Calculated properties

| compound | space group | system | method | remark | result |
|---|---|---|---|---|---|
| reaction Ni(CH3N(CH3)CH2CHN(CH3)CH3)Cl2* → NiCl2* + CH3N(CH3)CH2CHN(CH3)CH3* on Ni/Si-terminated NiSi(010) (axes b < a < c) | - | - | RPBE//rev-vdW-DF2 | may include a sideways shift of the top layer, which this method favours; further bonds break past the saddle | activation barrier from the adsorbed reactant 0.02 eV |
| bare (0001)-oriented cobalt surface | - | N atom (bonded to 2 C) of intact adsorbed 1,2,4-triazole, coverage 1.19 per nm² | PBEsol ΔSCF on r²SCAN+rVV10 geometries | not checked against measurements; a charge-transfer final state, so the main line may lie higher | core-level N 1s binding-energy shift (relative to N bonded to 2 C in gaseous triazole, after adding the adsorbate-free surface's work function) -0.91 eV |
| organosilicate glass (SiCOH) with CH3/Si = 1/3 (Si30C10O55H30 model) | - | reaction Si-CH3 + H2S → Si-SH + CH4 of one molecule with one Si-CH3 bond, mean over 3 typical bonds | rev-vdW-DF2 on r²SCAN+rVV10 geometries | the same calculation in r2SCAN+rVV10 missed its lab check on reaction energies; the glass is a bond-switching model | reaction energy (from the free gas and the empty glass, with the by-product removed to the gas, negative if favourable) -0.57 eV |
| HfZrO4 (hafnium zirconate) | #7 | H–Ti complex (H_i–Ti_Hf), polar orthorhombic phase, Hf and Zr in alternate (001) planes, charge -3, spin 1, about C1 symmetry, nucleus: Zr with 7 O at 2.07 to 2.34 Å, 3.4 Å from the atom with the most spin | DD-PBE0 on HSE06 geometries | - | net spin on the atom (in its Voronoi cell) 0.018 electrons |
| SiO2(101) (α-cristobalite, 4.9 single silanols/nm²) | - | band of the antisymmetric C-H stretch of CH3 bonded to N (the lower in wavenumber of 2 such; 6 modes per cell) at the reacting site after the step O-Mo(NMe2)3* → O-MoH(NMe2)2* + MeN=CH2 (earlier: Mo(NMe2)4 binds at O-H and loses NMe2 as HNMe2), 1.6 nm² cell | r²SCAN+rVV10 | not checked against measurements; the product may have lower forms | infrared intensity (per cell, field normal to the surface) 33 km/mol |
| dissociation of adsorbed SiBrN(CH3)2 into adsorbed N(CH3)2 and SiBr on Si-terminated ZrSi2(021) (lattice parameters c < a < b) | - | - | harmonic transition-state theory on RPBE//rev-vdW-DF2 | - | log10 of the forward rate constant in s⁻¹ (200 °C) 6.0; log10 of the forward rate constant in s⁻¹ (300 °C) 7.0; log10 of the forward rate constant in s⁻¹ (400 °C) 7.8; log10 of the backward rate constant in s⁻¹ (300 °C, per site at unit coverages) 2.7 |
| aqueous [TiOCl2(OH)(H2O)2]⁻,H⁺/[TiCl2(OH)2(H2O)2]⁻ couple (one e⁻) | - | - | r²SCAN-D4/SMD//B3LYP-D4 with 12 explicit outer waters | the method's mean absolute error on like measurements is 0.30 V | standard reduction potential vs SHE -0.60 V |
| fluorinated m-ZrO2 (001) with bridging F at 7.5 per nm² | - | recoil ejection of O from the surface, kick along the outward normal to the O atom, which has 3 O-Zr bonds to the surface and lies 1.75 Å below the highest atom, 1.07 nm² cell at 0 K, one trajectory after a recoil of 12.27 eV | r²SCAN molecular dynamics | - | kinetic energy of the O along the normal (at 43.21 fs) 1.91 eV; kinetic energy of the O along the normal (at 55.35 fs) 1.23 eV; kinetic energy of the O along the normal (at 67.43 fs) 0.89 eV; kinetic energy of the O along the normal (at 84.11 fs) 0.66 eV |
| monoclinic hafnium(IV) oxide | - | Si–Nb complex (SiHf–NbHf), net spin 1 μB at charge +2 and 0 μB at charge +1 | HSE06 | the same atoms are lower as another defect; such barriers missed their lab check, and real ones can be far lower | classical capture barrier from the configuration-coordinate curves (electron capture at charge +2) 1.80 eV |
| Rh (elemental rhodium) | #225 | manganese as a solute on the (111) face, unreconstructed, with the B step (close-packed, with a triangular microfacet), on the vicinal (332) surface with terraces 12.3 Å wide, one Mn per 8.0 Å of step, with Mn in place of a top-layer Rh atom in the terrace's middle | PBEsol | - | height above the unrelaxed terrace 0.00 Å; shortest Mn-Rh distance 2.65 Å |
| excess chlorine atom in a-Mo2C | - | in one cell, at the highest saddle of the easiest endless path, with nearby atoms Mo 2.34, Mo 2.39, Mo 2.39, Mo 2.53, C 2.64, Mo 2.87 Å away, without zero-point energy | PBEsol on rescaled r²SCAN geometries | not checked against measurements; the glass itself settled at a site, which makes this unsure; a site's energy may be too low, if the glass itself settled; a most stable site has a host atom moved to another place, and a lower one may have been missed; an unconverged hop may be higher; for H in metallic glasses such barriers are mostly above the measured ones; a learned potential made the glass | activation energy of diffusion 2.89 eV |
| the reaction HI* → H* + I* on Ru(0001) precovered with 1.3 dmbd per nm² | - | 1.59 nm² cell, dmbd: 2,3-dimethylbutadiene | optB88-vdW//rev-vdW-DF2 | the same calculation in rev-vdW-DF2 missed its lab check on clean surfaces' barriers | activation barrier from the adsorbed reactant 0.26 eV; reverse activation barrier from the separately adsorbed products 2.39 eV |
| reaction HfCpCl* → HfCl* + (Cp)* on Si-terminated HfSi(210) (axes b < c < a) | - | - | optB88-vdW//rev-vdW-DF2 | the same calculation in rev-vdW-DF2 missed its lab check; a much lower path may exist | activation barrier from the adsorbed reactant 1.98 eV |
| zincblende SiGe | - | germanium divacancy (VGe–VGe), an ordered alloy, net spin 1 μB at charge -1 and 0 μB at charge -2 | HSE06 | the same atoms are lower as another defect | transition level above valence band (-1/-2) 0.62 eV; transition level below conduction band (-1/-2) 0.47 eV |
| Ti atom inserted into amorphous Si4O5N2 | - | charge 0, mean over cells' lowest sites | PBEsol on r²SCAN geometries | not checked against measurements; a learned potential made the glass | solution energy (against bulk Ti) 0.69 eV; solution energy (against a free Ti atom) -5.13 eV |
| Ir (iridium) | #225 | tungsten as a solute on the (111) face, unreconstructed, with the B step (close-packed, with a triangular microfacet), on the vicinal (332) surface with terraces 12.5 Å wide, one W per 8.1 Å of step, with W as an adatom on the terrace, in an hcp hollow | r²SCAN+rVV10 on rescaled PBEsol geometries | - | magnetic moment of W 0.0 μB |
| RuAl | Pm-3m | randomly placed W atoms on Al sites, 11.8 per 100 lattice sites, or 24% of the Al sites, atoms at rest, averaged over directions | r²SCAN + Kubo-Greenwood on PBEsol geometries | - | residual resistivity 134 μΩ cm; residual resistivity per defect concentration 11 μΩ cm per % of sites |
| GaSb (gallium(III) antimonide) | #216 | lattice Sb atom given an initial recoil energy, bonded to 4 Ga, 144-atom cell at 0 K, kicked along [0.32 -0.48 1], 26° from pointing at a bonded neighbour, on a line that passes 1.2 Å from the Ga atom 2.4 Å ahead, one trajectory after a recoil of 11.9 eV | r²SCAN molecular dynamics | - | potential energy over the perfect crystal's (at 78.66 fs) 6.05 eV; potential energy over the perfect crystal's (at 116.44 fs) 8.27 eV; potential energy over the perfect crystal's (at 171.16 fs) 9.50 eV; potential energy over the perfect crystal's (at 261.16 fs) 9.15 eV; potential energy over the perfect crystal's (at 388.66 fs) 8.37 eV; potential energy over the perfect crystal's (at 576.16 fs) 7.66 eV |
| rhombohedral LaAlO3 | R-3c | Mg on Al's site next to Si on Al's site, charge 0, atom: O with 1 Si at 1.75 Å, 1 Mg at 2.06 Å and 4 La at 2.53 to 2.86 Å, 1.7 Å from the defect | HSE06 ΔSCF on r²SCAN geometries | such values missed their lab check | core-level O 1s binding-energy shift (relative to the perfect crystal) 0.18 eV |
| inward diffusion of C at the Si-terminated C49-TiSi2(021) surface | - | axes a < c < b, 1.2 C atoms/nm², from its most stable site on the surface to that up to 2.37 Å deep | rev-vdW-DF2 + harmonic transition-state theory | not checked against measurements; the real surface would probably be partly covered by its own adatoms | log10 of the rate constant in s⁻¹ (200 °C) -3.4; log10 of the rate constant in s⁻¹ (300 °C) -0.5; log10 of the rate constant in s⁻¹ (400 °C) 1.5 |
| near-interface Hf_Al in an a-HfO2/a-Al2O3 stack | - | 1.1 Å into the amorphous Al2O3 from interface 1, at a site bonded to 5 O | r2SCAN | one site in one model; shallow levels aren't counted | stable charge with the Fermi level at the VBM of amorphous HfO2 1 e; stable charge with the Fermi level at the CBM of amorphous HfO2 -1 e |
| amorphous indium gallium oxide with an atomic In:Ga ratio of 2:1 | - | O atom (bonded to 3 In and 1 Ga; to 3 In and 2 Ga without the defect; 2.93 Å from the defect) at an O vacancy (charge +2; the missing O was bonded to 3 Ga; nearest metals Ga at 2.2 Å, Ga at 2.5 Å, Ga at 2.6 Å, Ga at 2.8 Å and Ga at 3.1 Å) | HSE06 on r²SCAN geometries | such values missed their lab check; a learned potential made the glass; the structure isn't a minimum in HSE06 | quadrupole coupling C_Q of ¹⁷O 2.35 MHz |
| bixbyite diindium trioxide | #206 | vacancy–Ti complex (VIn–TiIn), on the In site with 6 O neighbours at a mean 2.18 Å and the In site with 6 O neighbours at a mean 2.19 Å, net spin 1 μB at charge +1 and 0 μB at charge 0 | DD-r²SCAN | one charge is never the lowest (negative U); such values missed their lab check | relaxation energy (charge +1, from the geometry of charge 0) 1.50 eV; Huang Rhys factor (charge +1, from the geometry of charge 0) 43; effective phonon energy (charge +1, along the +1/0 configuration coordinate) 32 meV; relaxation energy (charge 0, from the geometry of charge +1) 1.53 eV; Huang Rhys factor (charge 0, from the geometry of charge +1) 46; effective phonon energy (charge 0, along the +1/0 configuration coordinate) 31 meV |
| WSe2 | P63/mmc | 2H polytype, in shear on (10-10) along [-12-10], other stresses relaxed | HSE06 on r²SCAN+rVV10 geometries | the same calculation in r2SCAN+rVV10 missed its lab check | ideal shear strength (estimated at r2SCAN+rVV10's peak strain) 10.6 GPa |